Simulation summary

The reaction O-H* + Ru(tmm)(CO)3 → O-Ru(CO)3(tmm·H)* (Ru(tmm)(CO)3 = tricarbonyl(trimethylenemethane)ruthenium) at a full inhibitor layer of benzoic acid (bound by PhCOOH + OH* → C7H5O2* + H2O; 0.7 per nm²) on methylated a-SiO2 representing SiOCH, with surface densities of 2.8 nm⁻² for Si-CH3 and 1.4 nm⁻² for OH (surface cell area 1.45 nm²) was studied in rev-vdW-DF2//r2SCAN+rVV10 (remark: not checked against measurements; one patch of a glass that a learned potential made; the slab may have a lower form), where its ΔE‡ relative to the separated reactants equals 1.34 eV, its surface reaction barrier starting from the adsorbed state equals 1.89 eV, its ΔETS, inhibited minus uninhibited surface, each at its best site equals 0.88 eV and its energy change of reaction from isolated reactants to adsorbed products equals 0.51 eV.

The reaction [C5H14NSi]* + Mo(MeCp)(CO)2(NO) → MeCp* + [C5H14NSi]Mo(CO)2(NO)* (Mo(MeCp)(CO)2(NO) = dicarbonyl(methylcyclopentadienyl)(nitrosyl)molybdenum) at a full inhibitor layer of (dimethylamino)trimethylsilane (bound by SiMe3(NMe2) → SiC5H14N* + ½ H2; 2.0 per nm²) on bare W(110) slab (surface cell area 1.48 nm²) was studied in r2SCAN+rVV10 (remark: not checked against measurements; from a constrained structure, not a true saddle), where its ΔE‡ relative to the separated reactants equals 2.86 eV and its surface reaction barrier starting from the adsorbed state equals 3.44 eV.

The reaction N-H* + Hf(MeCp)2Me2 → N-Hf(MeCp)2Me* + CH4 (Hf(MeCp)2Me2 = dimethylbis(methylcyclopentadienyl)hafnium) at a full inhibitor layer of acetylacetone (enol) (bound by Hacac + NH2* → C5H7O2* + NH3; 3.4 per nm²) on amorphous Si3N4 with 4.3 NH2 and 4.3 NH per 100 Å² of surface (surface cell area 1.16 nm²) was studied in r2SCAN+rVV10 (remark: not checked against measurements; from a constrained structure, not a true saddle; its edge-sharing tetrahedra may be unusually reactive; one patch of a glass that a learned potential made; the slab has a lower form), where its ΔE‡ relative to the separated reactants equals 7.77 eV, its surface reaction barrier starting from the adsorbed state equals 8.53 eV and its ΔETS, inhibited minus uninhibited surface, each at its best site equals 7.65 eV.

The reaction [CHO2]* + HfCp(NMe2)3 → NMe2* + [CHO2]Hf(C5H5)(NMe2)2* (HfCp(NMe2)3 = (cyclopentadienyl)tris(dimethylamido)hafnium) at a full inhibitor layer of HCOOH (bound by HCOOH → CHO2* + ½ H2; 7.6 per nm²) on bare Ru(0001) slab (surface cell area 1.57 nm²) was studied in rev-vdW-DF2//r2SCAN+rVV10 (remark: not checked against measurements; a surface atom is drawn up, over an unknown barrier; from a constrained structure, not a true saddle; its electronic state is in doubt), where its ΔE‡ relative to the separated reactants equals 3.53 eV and its surface reaction barrier starting from the adsorbed state equals 4.44 eV.